Task: estimate the transition-state theory on r2SCAN+rVV10 result for the reaction Ru(EtCp)2 → C14H17Ru* + H* (by C-H scission; Ru(EtCp)2 = bis(ethylcyclopentadienyl)ruthenium) at a full inhibitor layer of (diethylamino)trimethylsilane (bound by SiMe3(NEt2) → SiC7H18N* + ½ H2; 1.9 per nm²), less one molecule per cell, on bare Ru(0001) (1.57 nm² cell, gas at 10 Pa) (remark: not checked against measurements; an unconfirmed saddle; the inhibitors move aside, over an unknown barrier; with estimated vibrations).
Answer: Arrhenius activation energy of the reaction from the adsorbed state (250 °C) 0.81 eV, log10 of the prefactor of the reaction from the adsorbed state in s⁻¹ (250 °C) 13.1, log10 of the rate constant of the reaction from the adsorbed state in s⁻¹ (250 °C) 5.3, log10 of the reverse rate constant in s⁻¹ (250 °C) 6.0 and log10 of the reaction probability per collision (250 °C) 0.0

Task: estimate the transition-state theory on optB88-vdW//r2SCAN+rVV10 result for the reaction Mo(CO)6 → Mo(CO)5* + CO* at a full inhibitor layer of 1-octanethiol (bound by OctSH → C8H17S* + ½ H2; 5.6 per nm²) on clean TiN(100) surface (surface cell area 1.78 nm², p = 10 Pa) (remark: not checked against measurements; from a constrained structure, not a true saddle; other bonds change too; with estimated vibrations).
Answer: Arrhenius activation energy of the reaction from the adsorbed state (250 °C) 8.77 eV, log10 of the rate constant of the reaction from the adsorbed state in s⁻¹ (250 °C) -73.9 and log10 of the reaction probability per collision (250 °C) -87.3

Q: What does transition-state theory on r2SCAN+rVV10 give for the reaction MoF6 → MoF5* + F* at a full inhibitor layer of ethanol (bound by EtOH → C2H5O* + ½ H2; 6.7 per nm²) on bare W(110) slab (surface cell area 1.48 nm², p = 10 Pa) (remark: not checked against measurements; from a constrained structure, not a true saddle; the adsorbed precursor is ionized, so this holds only at about one per cell; the rate leaves out the wait in a deeper state, so may be far too fast; the top may be a constrained point on the way into the layer; with estimated vibrations)?
A: The Arrhenius activation energy of the reaction from the adsorbed state (400 °C) is 0.68 eV, the log10 of the prefactor of the reaction from the adsorbed state in s⁻¹ (400 °C) is 12.3 and the log10 of the rate constant of the reaction from the adsorbed state in s⁻¹ (400 °C) is 7.2.

Task: estimate the transition-state theory on rev-vdW-DF2//r2SCAN+rVV10 result for the reaction Si-H* + RuCp2 → Si-Ru(C5H5)* + CpH (RuCp2 = bis(cyclopentadienyl)ruthenium) on low-cristobalite SiO$_{2}$(101) carrying 4.9 Si-H moieties per nm² (surface cell area 1.63 nm², p = 10 Pa) (remark: this method missed its lab check on sticking probabilities).
Answer: Arrhenius activation energy of the reaction from the adsorbed state (250 °C) 2.28 eV, log10 of the rate constant of the reaction from the adsorbed state in s⁻¹ (250 °C) -8.5, log10 of the reverse rate constant in s⁻¹ (250 °C) 11.7 and log10 of the reaction probability per collision (250 °C) -22.3

Q: What does transition-state theory on HSE06-D3(BJ)//r2SCAN+rVV10 give for the reaction Mo(CO)6 → Mo(CO)5* + CO on aminated monoclinic HfO2(001), with 3.8 bridging NH2 and 3.8 bridging OH per nm² (1.06 nm² cell, gas at 10 Pa) (remark: r2SCAN+rVV10 missed its lab check on sticking probabilities; the slab has a lower form)?
A: The Arrhenius activation energy of the reaction from the adsorbed state (250 °C) is 1.32 eV, the log10 of the rate constant of the reaction from the adsorbed state in s⁻¹ (250 °C) is 0.3, the log10 of the reverse rate constant in s⁻¹ (250 °C) is 7.8 and the log10 of the reaction probability per collision (250 °C) is -10.4.

Task: estimate the transition-state theory on optB88-vdW//r2SCAN+rVV10 result for the reaction HfCp(NMe2)3 → C11H22HfN3* + H* (by C-H scission; HfCp(NMe2)3 = (cyclopentadienyl)tris(dimethylamido)hafnium) at a full inhibitor layer of (dimethylamino)dimethyl(octyl)silane (bound by SiMe2(nOct)(NMe2) → SiC12H28N* + ½ H2; 1.3 per nm²), less one molecule per cell, on bare Cu(111) slab (surface cell area 1.48 nm², p = 10 Pa) (remark: not checked against measurements; with estimated vibrations).
Answer: Arrhenius activation energy of the reaction from the adsorbed state (250 °C) 0.57 eV, log10 of the rate constant of the reaction from the adsorbed state in s⁻¹ (250 °C) 7.3, log10 of the reverse rate constant in s⁻¹ (250 °C) 10.3 and log10 of the reaction probability per collision (250 °C) 0.0

Task: estimate the transition-state theory on HSE06-D3(BJ)//r2SCAN+rVV10 result for the reaction O-H* + SiPh(OMe)3 → O-SiPh(OMe)2* + MeOH (SiPh(OMe)3 = trimethoxy(phenyl)silane) on non-crystalline Al$_{2}$O$_{3}$ with 7.2 surface OH groups per square nanometer (surface cell area 2.22 nm², p = 10 Pa) (remark: r2SCAN+rVV10 missed its lab check on sticking probabilities; a higher saddle may lie on the way; an unconfirmed saddle; from a constrained structure, not a true saddle; one patch of a glass that a learned potential made; the saddle may be that of another motion; the slab has a lower form).
Answer: Arrhenius activation energy of the reaction from the adsorbed state (250 °C) 1.15 eV, log10 of the rate constant of the reaction from the adsorbed state in s⁻¹ (250 °C) 0.8, log10 of the reverse rate constant in s⁻¹ (250 °C) -0.6 and log10 of the reaction probability per collision (250 °C) -4.9

Q: What does transition-state theory on rev-vdW-DF2//r2SCAN+rVV10 give for the reaction [C4H9S]* + Hf(NMe2)4 → NMe2* + [C4H9S]Hf(NMe2)3 (Hf(NMe2)4 = tetrakis(dimethylamido)hafnium) at a full inhibitor layer of butanethiol (bound by BuSH → C4H9S* + ½ H2; 5.0 per nm²) on Mo(110) + (2×1)-O(3-fold hollow) at θ = 1/2 (surface cell area 1.82 nm², p = 10 Pa) (remark: not checked against measurements; from a constrained structure, not a true saddle; with estimated vibrations)?
A: The Arrhenius activation energy of the reaction from the adsorbed state (250 °C) is 4.01 eV, the log10 of the rate constant of the reaction from the adsorbed state in s⁻¹ (250 °C) is -30.9 and the log10 of the reaction probability per collision (250 °C) is -45.2.

Task: estimate the transition-state theory on rev-vdW-DF2//r2SCAN+rVV10 result for the reaction Ru(chd)(CO)3 → Ru(chd)(CO)2* + CO (Ru(chd)(CO)3 = tricarbonyl(1,3-cyclohexadiene)ruthenium) on amorphous WO3 with 4.1 OH per nm² (a model of tungsten's native oxide) (1.46 nm² cell, gas at 10 Pa) (remark: this method missed its lab check on sticking probabilities; a lower path may exist; one patch of a glass that a learned potential made).
Answer: Arrhenius activation energy of the reaction from the adsorbed state (250 °C) 1.66 eV, log10 of the rate constant of the reaction from the adsorbed state in s⁻¹ (250 °C) -1.8, log10 of the reverse rate constant in s⁻¹ (250 °C) 7.6 and log10 of the reaction probability per collision (250 °C) -14.7

Task: estimate the transition-state theory on rev-vdW-DF2//r2SCAN+rVV10 result for the reaction O-H* + MoCl5 → O-MoCl4* + HCl at a full inhibitor layer of trimethoxy(propyl)silane (bound by Si(nPr)(OMe)3 + H* → SiC5H13O2* + CH4O; 1.6 per nm²), less one molecule per cell, on non-crystalline Ta$_{2}$O$_{5}$ with 4.7 surface OH groups per square nanometer (surface cell area 1.27 nm², p = 10 Pa) (remark: not checked against measurements; one patch of a glass that a learned potential made; the slab has a lower form; with estimated vibrations).
Answer: Arrhenius activation energy of the reaction from the adsorbed state (400 °C) 0.46 eV, log10 of the rate constant of the reaction from the adsorbed state in s⁻¹ (400 °C) 9.7, log10 of the reverse rate constant in s⁻¹ (400 °C) 9.2 and log10 of the reaction probability per collision (400 °C) 0.0

Q: What does transition-state theory on r2SCAN+rVV10 give for the reaction [C8H17O3P]H* + Ru(EtCp)2 → [C8H17O3P]Ru(EtCp)* + EtCpH (Ru(EtCp)2 = bis(ethylcyclopentadienyl)ruthenium) at a full inhibitor layer of octylphosphonic acid (bound by OctPO3H2 + NH2* → PC8H18O3* + NH3; 4.3 per nm²) on a-Si$_{3}$N$_{4}$ slab terminated by NH$_{2}$ (4.3 nm⁻²) and NH (4.3 nm⁻²) (surface cell area 1.16 nm², p = 10 Pa) (remark: not checked against measurements; from a constrained structure, not a true saddle; its edge-sharing tetrahedra may be unusually reactive; one patch of a glass that a learned potential made; the slab has a lower form; with estimated vibrations)?
A: The Arrhenius activation energy of the reaction from the adsorbed state (250 °C) is 7.49 eV, the log10 of the prefactor of the reaction from the adsorbed state in s⁻¹ (250 °C) is 12.9, the log10 of the rate constant of the reaction from the adsorbed state in s⁻¹ (250 °C) is -59.2 and the log10 of the reaction probability per collision (250 °C) is -72.6.

Task: estimate the transition-state theory on r2SCAN+rVV10 result for the reaction Ru(EtCp)(C7H8)* + H2 → RuH(C7H8)* + EtCpH on wurtzite CoO(0001) with 5.7 bridging OH per nm² (a model of cobalt's native oxide), carrying the product of Ru(EtCp)2 → C14H17Ru* + H* (by C-H scission, and then H2O leaves to the gas, taking the surface's OH with it) (surface cell area 1.40 nm², p = 10 Pa) (remark: not checked against measurements; a higher saddle may lie on the way; a lower path may exist; a spin crossing wasn't calculated; the precursor's own reaction is doubtful).
Answer: Arrhenius activation energy of the reaction from the adsorbed state (250 °C) 1.55 eV, log10 of the prefactor of the reaction from the adsorbed state in s⁻¹ (250 °C) 10.3, log10 of the rate constant of the reaction from the adsorbed state in s⁻¹ (250 °C) -4.7, log10 of the reverse rate constant in s⁻¹ (250 °C) 9.9 and log10 of the reaction probability per collision (250 °C) -19.3